Ni4SiV3 in Pm; PBEsol; mean first-shell distance ⟨R⟩ for the V site: 2.488 angstrom
V2PtNiSi4 in Pm; LDA; mean first-shell distance ⟨R⟩ for the V site: 2.692 angstrom